Simulation summary

Σ13 (001) twist grain boundary in fcc Cu
functional: GGA-PBEsol
remark: the same calculation in r2SCAN missed its lab check
E_GB: 0.773 J/m^2

Si-doped wurtzite Al₀.₇₅Sc₀.₂₅N with Si on 6.25% of cation sites and charge-compensating vacancies on 2.08% of cation sites, (0001) film, in-plane biaxial strain -3%, a single quasi-random Al₃₂Sc₁₂Si₃N₄₈ configuration
functional: r²SCAN+rVV10
effective CN of Al: 3.9
mean bond length around Al: 1.874 Å
effective CN of Sc: 4.0
mean bond length around Sc: 2.049 Å
effective CN of Si: 3.9
mean bond length around Si: 1.755 Å

wurtzite-type Al₀.₆₇Sc₀.₃₃N(0001) layer contacted on both sides by grounded TiN(001) electrodes, thickness = 8 cation planes, lower-concentration cation in ordered zigzag chains, misfit strain applied to the rock-salt TiN electrodes, abrupt interfaces and a single domain assumed
functional: TASK on r²SCAN+rVV10 geometries
remark: not checked against measurements; the electrode is strained by up to 5.6%; a band edge is near the Fermi level in r2SCAN+rVV10, so carriers may spill into the film
electric field across the film thickness (negative when opposing the polarisation): -7.1 MV/cm

gaseous Ru(CO)3(thf)⁺, doublet, cation of: tricarbonyl(tetrahydrofuran)ruthenium
functional: ωB97X-D3(BJ)
q_Hirshfeld(Ru): 0.38 e
algebraically smallest Hirshfeld charge of an individual carbon monoxide ligand: 0.05 e
most positive Hirshfeld fragment charge of any coordinated CO: 0.13 e
Hirshfeld charge on the tetrahydrofuran ligand: 0.32 e
Ru Hirshfeld spin population: 0.98
lowest Hirshfeld ligand spin population ρ_s(CO): 0.00

hydrogenated amorphous carbon (a-C:H) with 36% H (modelled as C96H54), one Ne atom, at one cell's bottleneck, in a ring of 26 C atoms, centred 1.43 Å from the nearest atom of the undisturbed glass, closest contact Ne to H 1.92 Å
functional: r²SCAN+rVV10
remark: the glass is a bond-switching model
hop distance over the barrier: 6.9 Å
max. net displacement of a matrix atom in the diffusion jump: 0.1 Å
hopping barrier for that one jump from its shallower minimum, using coarser settings: 0.99 eV
saddle-point energy of that single hop relative to its lower-energy endpoint (lower-precision settings): 1.11 eV

H–Si(100)(2×1) with one Si–H bond per dimer atom, Si atom (in SiH2; bonded to 2 H, and to 2 Si of the surface) of reacted SiH2 (inserted into a surface Si-Si bond), coverage = 0.85/nm2
functional: HSE06 ΔSCF on r²SCAN+rVV10 geometries
remark: its lab check passed, but had no case like this; other products may be lower
BE(Si 2p3/2) relative to E_vac of the surface prior to adsorption (single-line experimental calibration): 104.47 eV
binding energy offset of the silicon 2p3/2 photoemission peak from the substrate's own peak: 0.56 eV

clean Mo(110) surface, C atom (bonded to H, 2 C and Mg; one of 2 alike) of intact adsorbed MgCp2, coverage = 0.89/nm2
functional: r²SCAN ΔSCF on r²SCAN+rVV10 geometries
remark: its lab check passed, but had no case like this; partly dissociated, with a bond stretched by over 18%
C 1s binding energy (referenced to the Fermi level, calibrated to one measured line): 284.24 eV

gas-phase formation of MoH(O)₂Cl and SiH₃SiH₂Cl from MoO₂Cl₂ and Si₂H₆ via ligand exchange
functional: PW6B95-D3(BJ)//ωB97X-D3(BJ)
remark: not checked against measurements
298 K reaction enthalpy: 44.8 kJ mol⁻¹

Cu on Ga's site in free-standing monolayer GaS
functional: rev-vdW-DF2
remark: not checked against measurements
formation energy when neutral (from fcc Cu and solid Ga): 1.70 eV

amorphous In-Ga oxide (In:Ga = 2:1), O atom (neighbours In at 2.10 Å (which has 5 O), In at 2.12 Å (3 O), In at 2.21 Å (5 O), In at 2.37 Å (5 O); 4.89 Å from the defect) at an O vacancy holding one H (charge 0; as H on metal; the missing O was bonded to 2 In and 1 Ga; nearest metals Ga at 1.9 Å, In at 2.2 Å, In at 2.3 Å, In at 3.4 Å and In at 3.5 Å)
functional: HSE06 on r²SCAN geometries
remark: not checked against measurements; a learned potential made the glass; this form is never the stable one in HSE06
contact hyperfine parameter for O-17: -72.0 MHz
smallest-magnitude principal value of the ¹⁷O hyperfine tensor: -57.0 MHz
¹⁷O hyperfine coupling A_yy (intermediate-magnitude principal value): -57.0 MHz
¹⁷O hyperfine principal value (largest in magnitude): -101 MHz

gas-phase dissociation Mg(vinyl)Cl → MgCl + C2H3
functional: CCSD(T)//ωB97X-D3(BJ)
remark: not checked against measurements
BDE(0 K): 3.08 eV

(101) face of alpha-cristobalite SiO₂ carrying 4.9 hydroxyls per square nanometre as single silanols, C atom (in C5MoO5; bonded to O and Mo; C-O 1.15 Å, C-Mo 2.04 Å; one of 4 alike) of the adsorbed product of the step Mo(CO)6 → Mo(CO)5* + CO, coverage = 0.61/nm2
functional: HSE06 ΔSCF on r²SCAN+rVV10 geometries
remark: not checked against measurements; the product may have lower forms
core-level C 1s binding-energy shift (relative to C bonded to O and Mo in gaseous hexacarbonylmolybdenum): -1.10 eV

ilmenite-type NdInO3, stress-free
functional: HSE06 on r²SCAN+rVV10 geometries
remark: not checked against measurements; the ilmenite-type cell's phonons weren't tested
energy with the perovskite phase taken as zero: 331.4 meV per formula unit

the gas-phase dissociation Co(SiH3)(CO)⁻ → Co(CO)⁻ + SiH3
functional: ωB97M-V//ωB97X-D3(BJ)
remark: not checked against measurements; unsure, as CCSD(T) disagrees; spin-contaminated
energy of dissociation at 0 K: 3.57 eV

In-Ga-Zn oxide (amorphous, 1:1:2 metal atomic ratio), Zn atom (neighbours O at 1.92, 1.93 and 1.97 Å; nearest metal Zn at 2.61 Å; 1.98 Å from the defect) at an O vacancy (charge +1; the missing O was bonded to 1 In, 1 Ga and 2 Zn; nearest metals Zn at 1.7 Å, Zn at 2.0 Å, In at 2.3 Å, Ga at 2.9 Å and Ga at 3.7 Å)
functional: LAK on r²SCAN geometries
remark: not checked against measurements; a learned potential made the glass; the isotropic part lacks core polarization; this form is never the stable one in HSE06
contact hyperfine coupling to the Zn-67 nucleus: 125 MHz
⁶⁷Zn hyperfine principal value (smallest in magnitude): 114 MHz
intermediate-magnitude principal value of the ⁶⁷Zn hyperfine tensor: 117 MHz
⁶⁷Zn hyperfine coupling A_zz (largest-magnitude principal value): 145 MHz

an isolated pair of neutral V and Te atoms, lowest electronic state found, spin-unrestricted
functional: scalar-relativistic r²SCAN
2M_S at R = 0.8 Å: 1
2M_S at R = 0.9 Å: 1
2M_S at R = 1 Å: 1
2M_S at R = 1.1 Å: 5
2M_S at R = 1.2 Å: 5
2M_S at R = 1.3 Å: 5

loss of one F atom from adsorbed RuF₄ to the Ru(0001) surface, leaving RuF₃* and F*
functional: harmonic transition-state theory on RPBE//rev-vdW-DF2
log10 k_fwd (s⁻¹) at 200 °C: 12.4
log10 k_fwd (s⁻¹) at 300 °C: 12.4
log10 k_fwd (s⁻¹) at 400 °C: 12.5
log10 of the backward rate constant in site⁻¹ s⁻¹ at 300 °C and unit coverages: 6.6

one Mg atom replacing one Si atom 3.0 Å under the Si-terminated (111) face of NiSi₂
functional: r²SCAN+rVV10 on rescaled rev-vdW-DF2 geometries
remark: the same calculation in rev-vdW-DF2 missed its lab check on pure metals
E_sub (Mg replacing Si, solid Mg and Si as references): -0.43 eV
energy of segregation from the corresponding site 4.6 Å deep to this site (negative if favorable): -0.10 eV

adsorbate-free GaAs(110), reaction PH3(g) → PH2* + H* (dissociative adsorption; PH2 goes to the Ga atom and H to the As atom) at two bonded surface atoms (bare Ga and bare As), cell cross-section 1.35 nm² parallel to the surface
functional: HSE06-D3(BJ)//r²SCAN+rVV10
remark: not checked against measurements
reactant adsorption energy (negative if bound): -0.96 eV
reaction energy ΔE, separated reactants → product: -0.71 eV

dissociative attachment process e + RhCl₂Br → Cl⁻ + RhClBr in the gas phase
functional: B2GP-PLYP-D3(BJ)//ωB97X-D3(BJ)
remark: not checked against measurements; a ground state's spin is unsure
thermochemical threshold at 0 K: -1.13 eV

MgO with a hydroxylated (111) face carrying bridging OH at an areal density of 13.1 nm⁻², Hf atom (in C6H18HfN3; bonded to 3 N, and to 3 O of the surface) of the adsorbed product of the step O-H* + Hf(NMe2)4 → O-Hf(NMe2)3* + HNMe2, coverage = 1.09/nm2
functional: PBEsol ΔSCF on r²SCAN+rVV10 geometries
remark: its lab check passed, but had no case like this; its calibration, in a metal, may not carry over; the product may have lower forms; less sure for a transition metal in a compound
BE(Hf 4f7/2) relative to E_vac of the surface prior to adsorption (single-line experimental calibration): 17.82 eV

an O vacancy with added NH near the interface of amorphous SiO2 on amorphous InGaZnO4 (model 2), 1.7 Å into the amorphous SiO2 from interface 1
functional: r²SCAN
remark: one site in one model; includes a wider rearrangement of the stack; not checked against measurements
ΔE_pass vs. gas-phase N₂ and H₂ molecules, negative if exothermic, E_F at the mid-gap of a-InGaZnO₄: -2.28 eV
E_pass for NH₃ passivation with H₂ evolution, negative if exothermic, E_F = midgap of amorphous InGaZnO₄: -1.29 eV

clean W(110) surface, surface W atom (bonded to 10 W, and to Si of the adsorbate; level with the adsorbate-free surface's top heavy atom) beside reacted SiMe2(NMe2)2 (split into C5H15N2Si (on W) and CH3 (on W)), coverage = 0.88/nm2
functional: PBEsol ΔSCF on r²SCAN+rVV10 geometries
remark: its lab check passed, but had no case like this; other products may be lower
W 4f7/2 binding energy (referenced to the Fermi level, calibrated to one measured line): 30.96 eV
binding energy offset of the tungsten 4f7/2 photoemission peak from the substrate's own peak: -0.43 eV

amorphous In-Ga-Zn oxide (In:Ga:Zn = 4:2:3), In atom (neighbours O at 2.07, 2.07, 2.10 and 2.16 Å; nearest metal In at 3.09 Å; 2.15 Å from the defect) at an O vacancy (charge +1; the missing O was bonded to 2 In and 1 Zn; nearest metals In at 2.0 Å, Zn at 2.1 Å, In at 2.2 Å, Ga at 3.5 Å and In at 3.5 Å)
functional: LAK on r²SCAN geometries
remark: not checked against measurements; a learned potential made the glass; it may ionize in a larger cell; the isotropic part lacks core polarization; this form is never the stable one in HSE06
¹¹⁵In isotropic hyperfine coupling constant: 1015 MHz
principal ¹¹⁵In hyperfine coupling constant of least magnitude: 985 MHz
principal hyperfine parameter A_ii of ¹¹⁵In (second largest in magnitude): 990 MHz
largest-magnitude eigenvalue of the In-115 hyperfine matrix: 1069 MHz

monoclinic ZnGaInO₄ (No. 10), Ir(Ga) defect, cation-ordered structure, total magnetic moment 0 μB for q = +2 and 1 μB for q = +1
functional: DD-r²SCAN
offset ΔQ of the potential energy curve minima for charge states +2 and +1: 2.92 amu^½ Å
maximum ionic displacement between the +2 and +1 charge states: 0.18 Å

Ta(NMe2)5 adsorbed on Ge(100)-(2×1), with one Cl on each dimer atom, coverage 0.78 per nm², intact
functional: rev-vdW-DF2//r²SCAN+rVV10
remark: not checked against measurements; the gap nearly closes, so it's sensitive to the cell and method
adsorption energy (negative if bound): -0.73 eV

hydroxylated hexagonal La₂O₃(0001) with a surface OH concentration of 10.0 × 10¹⁴ cm⁻², surface O atom (bonded to H and 2 La, and to Hf of the adsorbate; 0.1 Å above the adsorbate-free surface's top heavy atom) beside the adsorbed product of the step O-H* + Hf(NMe2)4 → O-Hf(NMe2)3* + HNMe2, coverage = 0.83/nm2
functional: r²SCAN on r²SCAN+rVV10 geometries
remark: one of several forms of this termination; the surface is metastable, as it has a lower form; the product may have lower forms
ground-state partial charge on O from Bader analysis: -1.33 e

reaction Ti(N(CH3)2)2(NH3)* → Ti(N(CH3)2)(NH3)* + N(CH3)2* on N/Ti-terminated TiN(100)
functional: harmonic transition-state theory on RPBE//rev-vdW-DF2
remark: a lower path, on which other bonds change too, may exist
log10 k_fwd (s⁻¹) at 200 °C: -3.7
log10 k_fwd (s⁻¹) at 300 °C: -0.7
log10 k_fwd (s⁻¹) at 400 °C: 1.3
log10 of the backward rate constant in site⁻¹ s⁻¹ at 300 °C and unit coverages: 6.7

Ruddlesden-Popper phase Ca₂TiO₄, (001) film under -2% biaxial strain, Pbca
functional: GGA-PBEsol
remark: not checked against measurements
theoretical E_g: 2.59 eV

cubic AlRu (No. 221), (110)[001] shear with a fixed superimposed hydrostatic pressure of 8 GPa, other stresses relaxed to their hydrostatic values, stress and strain in excess of the hydrostatic preload
functional: r²SCAN
remark: not checked against measurements; run without spin, though a magnetic state lies lower at the highest stress; in r2SCAN an instability sets in before the peak
ideal shear strength (ISS) taken as the first peak in true stress: 21.3 GPa
engineering shear strain γ at the ideal shear strength: 24.5 %

gas-phase dissociative ionization e⁻ + Ru(acac)(cod) → Ru(cod)⁺ + acac + 2 e⁻, acac: acetylacetonato, cod: 1,5-cyclooctadiene
functional: ωB97M-V//ωB97X-D3(BJ)
remark: not checked against measurements
thermochemical threshold at 0 K: 10.34 eV

Al–Cl bond cleavage in Al(CH₃CH(CH₂)CH₃)3Cl* to give Al(CH₃CH(CH₂)CH₃)3* and Cl* on the Al-terminated (110) surface of Al₃Ti
functional: r²SCAN+rVV10//rev-vdW-DF2
remark: this method puts whole depositions too far uphill
reaction energy at infinite separation of the adsorbed species: 0.04 eV